Simulation summary

r²SCAN gives Ti migration by the vacancy mechanism in ScAl in Pm-3m (on Al's site, paired with a vacancy of Al) (remark: not checked against measurements) a solute-vacancy binding energy (positive if they attract) of -0.08 eV.
RPBE on r²SCAN geometries gives Ir migration by the vacancy mechanism in Ni2Al3 in P-3m1 (on Ni's site, paired with a vacancy of Ni) (remark: not checked against measurements) a solute-vacancy binding energy (positive if they attract) of 0.09 eV.